Ca$_2$Ge$_2$Ni$_2$Rh (Pmma, no. 51) was studied in r²SCAN, where its enthalpy of formation equals -0.6 eV/atom.
Pd$_6$ScV (P4/mmm, no. 123) was studied in r²SCAN, where its bulk modulus K equals 171 GPa.
AuIr(SO4)2 (C2/m) was studied in r²SCAN shifted to the HSE06 gap, where its n (λ = 589 nm, E at 39° to a) equals 1.84, its refractive index n$_b$ at 589 nm equals 1.85 and its refractive index at 589 nm at 48° to the c axis equals 1.89.
FNaO$_4$VY (C2/m, no. 12) was studied in r²SCAN shifted to the HSE06 gap, where its n(0) equals 1.87, its ε$_{inf}$ equals 3.50, its refractive index at a wavelength of 589 nm equals 1.91, its long-wavelength birefringence equals 0.048, its Δn at 589 nm equals 0.052 and its ν$_d$ equals 31.
Within r²SCAN shifted to the HSE06 gap, Na3Mg2NpS6 (C2/m) is found to have a calculated optical absorption onset relative to E$_g$ of 0.41 eV, an energy at which direct absorption first reaches 10 per micrometre of 2.85 eV, a direct absorption coefficient at 589 nm of 0.00 per μm and an ideal solar cell efficiency for a 0.5 μm thick absorber with direct absorption only of 11.6 %.
Within HSE06, Cu$_2$O$_4$Sm (C2/c, no. 15) (remark: 4f moments left out) is found to have a maximum magnitude of the atomic-sphere moment μ(Cu) of 0.70 μB.
Na$_5$O$_6$Re (C2/m, no. 12) was studied in r²SCAN, where its C$_{44}$ equals 30.9 GPa, its C$_{55}$ equals 46.1 GPa, its C$_{66}$ equals 49.3 GPa, its C$_{15}$ equals 14.1 GPa, its C$_{25}$ equals -3.0 GPa and its C$_{35}$ equals 2.2 GPa.
Within r²SCAN+rVV10, YScTe2 (R-3m) is found to have a density of states at the Fermi energy of 0.66 per eV per atom.
Be$_2$O$_6$PaRb$_3$ (P$\bar{3}$m1, no. 164) was studied in HSE06, where its calculated E$_g$ equals 4.2 eV.
Ga$_2$In$_2$Pd$_7$ (P$\bar{1}$, no. 2) was studied in r²SCAN, where its number of 4s electrons per gallium atom in filled states equals 1.1, its occupied Ga 4s band centre relative to E$_F$ equals -7.12 eV, its number of 4p electrons per gallium atom in filled states equals 2.0 and its occupied Ga 4p band centre relative to E$_F$ equals -3.90 eV.
Within r²SCAN+U, BaCrO$_6$W (C2, no. 5) is found to have a T$_C$ of 35 K, a mean-field ordering temperature of 59 K, a Curie–Weiss θ of 59 K, an energy span of the magnon dispersion of 23 meV, a D$_{sw}$ of 35 meV Å² and an exchange stiffness coefficient of 0.22 pJ/m.
S$_2$Ti (R$\bar{3}$m, no. 166) was studied in GW (G0W0 from HSE06), where its calculated E$_g$ equals 0.8 eV. When S2Ti (1T, P-3m1) is measured, the band gap is 0.17 eV.
KS$_3$TcTi (P2$_1$/m, no. 11) was studied in HSE06, where its calculated E$_g$ equals 0.4 eV.
Within r²SCAN+U, FeH$_2$O$_6$P$_2$Rb (P6$_3$mc, no. 186) is found to have a number of 4p electrons per rubidium atom in filled states of 6.0, an occupied Rb 4p band centre relative to the VBM of -8.53 eV, a number of 3d electrons per iron atom in filled states of 5.6, an occupied Fe 3d band centre relative to the VBM of -5.92 eV, a number of 1s electrons per hydrogen atom in filled states of 1.1 and an occupied H 1s band centre relative to the VBM of -3.96 eV.
Dy$_2$K$_3$PmSe$_6$ (C2/m, no. 12) was studied in r²SCAN+rVV10, where its enthalpy of formation equals -2.1 eV/atom.
Within r²SCAN, Ag$_2$BaO$_4$ (I4$_1$/a, no. 88) is found to have a C$_{11}$ of 120 GPa, a C$_{12}$ of 61.9 GPa, a C$_{13}$ of 81.4 GPa, a C$_{33}$ of 239 GPa, a C$_{44}$ of 32.3 GPa and a C$_{66}$ of 24.5 GPa.
Ba2PtAmO6 (C2/m) was studied in r²SCAN, where its density-of-states mass of conduction electrons equals 5.0 m0, its effective density of states in the conduction band at 300 K equals 2.8e+20 per cm³, its gap to the next-higher conduction band in the same spin channel equals 0.17 eV, its absolute energy difference between the majority- and minority-spin conduction band edges equals 0.08 eV, its m$_h$* equals 5.3 m0 and its m$_{dh}$* equals 3.4 m0.
Within r²SCAN, Mo$_5$Ta$_2$Ti (I4/mmm, no. 139) is found to have a nearest-neighbour spacing d(Mo–Mo) of 2.76 angstrom, a minimum tantalum–molybdenum bond distance d$_{min}$ of 2.76 angstrom and a minimum titanium–molybdenum bond distance d$_{min}$ of 2.76 angstrom.
Within r²SCAN shifted to the HSE06 gap, F$_6$HgPdRb (C2, no. 5) is found to have a n(0) of 1.57, an ε$_{inf}$ of 2.46, a refractive index at a wavelength of 589 nm of 1.60, a long-wavelength birefringence of 0.084, a Δn at 589 nm of 0.094 and a ν$_d$ of 28.
CuHgO$_4$Ra$_2$ (P4/mmm, no. 123) was studied in HSE06, where its calculated E$_g$ equals 1.9 eV.
Pb3Si2B6O16 (P-1) was studied in r²SCAN, where its minimum boron–oxygen bond distance d$_{min}$ equals 1.36 angstrom, its minimum silicon–oxygen bond distance d$_{min}$ equals 1.62 angstrom and its minimum lead–oxygen bond distance d$_{min}$ equals 2.50 angstrom.
ordered Zr$_{0.75}$Ti$_{0.25}$Mn$_2$ (P1, no. 1) was studied in r²SCAN, where its relative change in magnetic moment per unit volumetric strain, (dM/M)/(dV/V) equals 1.32 and its incompressibility K equals 80.6 GPa.
Within r²SCAN+rVV10, C10H16ClNO (P21) is found to have a CBM effective mass of 2.40 m0.
Mn2O(PO4) (C2/c) was studied in r²SCAN+U, where its energy above hull (E$_{hull}$) equals 5 meV/atom and its mass per unit volume equals 4.06 g/cm³.
Na4Zn2GeSi (Amm2) was studied in r²SCAN, where its CIE 1976 lightness equals 77, its CIE a* equals -4, its CIE b* equals -2 and its chroma C* equals 4.
Within r²SCAN, Al$_{12}$Mg$_{16}$Sc (I$\bar{4}$3m, no. 217) is found to have an ε$_1$ at 633 nm of -35 and an imaginary part of the relative permittivity at 633 nm of 29.
Within r²SCAN with spin–orbit coupling, CrMnGaC (P-6m2) is found to have a magnetocrystalline anisotropy K of 0.17 MJ/m³ and a magnetocrystalline energy of 0.025 meV per magnetic atom.
Mg2Zn4Ga3 (P-1) was studied in r²SCAN, where its density of states at the Fermi energy equals 0.27 per eV per atom.
Within r²SCAN, CoLaSn$_5$ (P4/mmm, no. 123) is found to have a magnetization M of 0.0 Bohr magnetons per atom.
Ag$_4$As$_2$Ca (R$\bar{3}$m, no. 166) was studied in r²SCAN, where its Drude plasma energy ħΩ_p equals 1.70 eV, its rms band velocity at the Fermi level equals 4.93 ×10⁵ m/s, its product of resistivity and mean free path equals 88.3 ×10⁻¹⁶ Ω m², its minimum unscreened plasma frequency equals 1.68 eV, its highest plasma frequency ω$_p$ in any direction equals 1.74 eV and its ρλ along the most favorable axis equals 85.1 ×10⁻¹⁶ Ω m².
C$_{17}$H$_{14}$N$_4$S (P2$_1$, no. 4) was studied in r²SCAN+rVV10, where its number of 2p electrons per carbon atom in filled states equals 2.7, its occupied C 2p band centre relative to the VBM equals -5.26 eV, its number of 1s electrons per hydrogen atom in filled states equals 0.7, its occupied H 1s band centre relative to the VBM equals -6.46 eV, its number of 2p electrons per nitrogen atom in filled states equals 3.5 and its occupied N 2p band centre relative to the VBM equals -5.46 eV.
Within r²SCAN, CaFe2O4-type O$_4$SrY$_2$ is found to have a C$_{44}$ of 71.8 GPa, a C$_{55}$ of 61.9 GPa and a C$_{66}$ of 59.6 GPa.